tetraindium tritelluride (Pnnm, #58)
functional: r2SCAN+rVV10
pressure derivative of the band gap: -1.1 meV/GPa
calculated hydrostatic deformation potential of the gap (dE_g/dlnV): 0.03 eV
calculated change in the smallest direct energy gap per unit volumetric strain: 0.03 eV
hydrostatic bulk modulus: 29.5 GPa

MgCd2S3 (Cmc21)
functional: DFT (r2SCAN)
pressure derivative of the band gap: 55.2 meV/GPa
calculated hydrostatic deformation potential of the gap (dE_g/dlnV): -3.32 eV
calculated change in the smallest direct energy gap per unit volumetric strain: -3.32 eV
hydrostatic bulk modulus: 60.1 GPa

tavorite lithium vanadium fluorophosphate
functional: r2SCAN+U
pressure derivative of the band gap: -7.1 meV/GPa
calculated hydrostatic deformation potential of the gap (dE_g/dlnV): 0.61 eV
slope of ln(magnetic moment) vs. ln(volume): 0.07
hydrostatic bulk modulus: 85.6 GPa

V₄SrRb₂O₁₂ (P4/nbm, #125)
functional: DFT (r2SCAN)
pressure derivative of the band gap: 45.1 meV/GPa
calculated hydrostatic deformation potential of the gap (dE_g/dlnV): -2.00 eV
calculated change in the smallest direct energy gap per unit volumetric strain: -2.00 eV
hydrostatic bulk modulus: 44.5 GPa

Fe₃V₂WP₆O₂₄ (R3, #146)
functional: r2SCAN+U
pressure derivative of the band gap: -7.3 meV/GPa
calculated hydrostatic deformation potential of the gap (dE_g/dlnV): 1.03 eV
calculated change in the smallest direct energy gap per unit volumetric strain: 0.93 eV
slope of ln(magnetic moment) vs. ln(volume): 0.22
hydrostatic bulk modulus: 141 GPa

BaTe₂F₁₀ (C2/c, #15)
functional: r2SCAN+rVV10
pressure derivative of the band gap: -63.9 meV/GPa
calculated hydrostatic deformation potential of the gap (dE_g/dlnV): 2.17 eV
calculated change in the smallest direct energy gap per unit volumetric strain: 2.00 eV
hydrostatic bulk modulus: 34.0 GPa

VMg₄N₄ (P1̄, #2)
functional: DFT (r2SCAN)
pressure derivative of the band gap: 2.5 meV/GPa
calculated hydrostatic deformation potential of the gap (dE_g/dlnV): -0.33 eV
calculated change in the smallest direct energy gap per unit volumetric strain: -0.68 eV
slope of ln(magnetic moment) vs. ln(volume): 0.92
hydrostatic bulk modulus: 134 GPa

CaBi2TiO6 (R3)
functional: DFT (r2SCAN)
pressure derivative of the band gap: -31.0 meV/GPa
calculated hydrostatic deformation potential of the gap (dE_g/dlnV): 2.30 eV
calculated change in the smallest direct energy gap per unit volumetric strain: 1.51 eV
hydrostatic bulk modulus: 74.1 GPa

ZrZnMgO₄ (Imma, #74)
functional: DFT (r2SCAN)
pressure derivative of the band gap: 18.6 meV/GPa
calculated hydrostatic deformation potential of the gap (dE_g/dlnV): -2.81 eV
calculated change in the smallest direct energy gap per unit volumetric strain: -2.73 eV
hydrostatic bulk modulus: 151 GPa

C4H8CuO6 (P-1)
functional: r2SCAN+rVV10
pressure derivative of the band gap: -5.9 meV/GPa
calculated hydrostatic deformation potential of the gap (dE_g/dlnV): 0.12 eV
calculated change in the smallest direct energy gap per unit volumetric strain: 0.13 eV
slope of ln(magnetic moment) vs. ln(volume): 0.01
hydrostatic bulk modulus: 21.1 GPa

strontium vanadate chlorapatite (Sr₅V₃O₁₂Cl)
functional: DFT (r2SCAN)
pressure derivative of the band gap: 10.0 meV/GPa
calculated hydrostatic deformation potential of the gap (dE_g/dlnV): -0.58 eV
calculated change in the smallest direct energy gap per unit volumetric strain: -0.04 eV
hydrostatic bulk modulus: 57.4 GPa

C₁₄H₁₂BrClOS (P1, #1)
functional: r2SCAN+rVV10
pressure derivative of the band gap: -20.3 meV/GPa
calculated hydrostatic deformation potential of the gap (dE_g/dlnV): 0.22 eV
calculated change in the smallest direct energy gap per unit volumetric strain: -0.17 eV
hydrostatic bulk modulus: 10.9 GPa

CsYSe₂O₆ (Pa3̄, #205)
functional: DFT (r2SCAN)
pressure derivative of the band gap: -41.8 meV/GPa
calculated hydrostatic deformation potential of the gap (dE_g/dlnV): 1.55 eV
calculated change in the smallest direct energy gap per unit volumetric strain: 1.55 eV
hydrostatic bulk modulus: 37.1 GPa

Y2TiMoO8 (I-4)
functional: DFT (r2SCAN)
pressure derivative of the band gap: 7.8 meV/GPa
calculated hydrostatic deformation potential of the gap (dE_g/dlnV): -1.14 eV
calculated change in the smallest direct energy gap per unit volumetric strain: -1.75 eV
hydrostatic bulk modulus: 145 GPa

CeCsSiSe₄ (P2₁2₁2₁, #19)
functional: r2SCAN+rVV10
pressure derivative of the band gap: -6.3 meV/GPa
calculated hydrostatic deformation potential of the gap (dE_g/dlnV): 0.14 eV
calculated change in the smallest direct energy gap per unit volumetric strain: 0.14 eV
slope of ln(magnetic moment) vs. ln(volume): 0.07
hydrostatic bulk modulus: 21.5 GPa

MgScGaS4 (Pnma)
functional: DFT (r2SCAN)
pressure derivative of the band gap: -28.6 meV/GPa
calculated hydrostatic deformation potential of the gap (dE_g/dlnV): 1.82 eV
calculated change in the smallest direct energy gap per unit volumetric strain: 1.63 eV
hydrostatic bulk modulus: 63.9 GPa